Calculated properties

compound & system & method & remark & first vertical ionization energy [eV] & adiabatic IP [eV] & electron affinity at the fixed neutral geometry [eV] & adiabatic electron affinity (EA_a) [eV] & anion vertical detachment energy [eV] \\
\hline
gaseous FeMe & name: methyliron & ωB97M-V//ωB97X-D3(BJ) & not checked against measurements & 7.21 & 7.21 & 0.60 & 0.68 & 0.73 \\